Simulation summary

When a H interstitial defect (H_i) in m-ZrO2 (net spin 1 μB at charge 0 and 0 μB at charge -1, in a metastable form at charge 0) is calculated with DD-r2SCAN + one-dimensional multiphonon theory with HSE06 coupling (remark: one charge is never the lowest (negative U); the host also self-traps holes; other routes probably dominate; near or past the s-wave limit, so it only shows fast capture; depends on where the coupling is taken; such values missed their lab check badly, and real capture can be far faster), the direct multiphonon-emission cross section for valence-band hole capture at 300 K, q = -1 is 2e-17 cm².